DFT results

Compound; Space group; Theory; ρ [g cm⁻³]; Mean nearest-neighbour (NN) spacing [Å]; Lattice parameter along the a axis [Å]; Lattice parameter c [Å]; Average In-site bond length (6 nearest neighbors) [Å]
InGa2AsSb2; I-4m2; DFT (PBEsol); 6.944; 2.850; 5.501; 9.050; 2.903